Task: estimate the transition-state theory on r²SCAN+rVV10 (no better than guessing on published processes) result for the initial uptake of MoF6 with no inhibitor on Ru(0001), with a full layer of H in fcc hollows versus amorphous Si3N4 with 4.3 NH2 and 4.3 NH per nm² (P_prec = 10 Pa) (remark: this method missed its lab check on sticking probabilities; first steps on ideal surfaces, not a film's selectivity; one patch of a glass that a learned potential made; the limits are for a further step that takes 1 s or no time; the slab has a lower form; this approach missed its lab check on selectivity; uptake on H-covered Ru may be too low).
Answer: lower bound of the common logarithm of the ratio of the uptake rate on H-covered Ru to that on Si3N4 at 250 °C -22.6, lower bound of the common logarithm of the ratio of the uptake rate on H-covered Ru to that on Si3N4 at 400 °C -19.8, lower bound of the common logarithm of the ratio of the uptake rate on H-covered Ru to that on Si3N4 at 550 °C -17.8, upper limit of log10 of the uptake rate on H-precovered Ru divided by that on Si3N4 at 250 °C -10.5, upper limit of log10 of the uptake rate on H-precovered Ru divided by that on Si3N4 at 400 °C -7.7 and upper limit of log10 of the uptake rate on H-precovered Ru divided by that on Si3N4 at 550 °C -5.6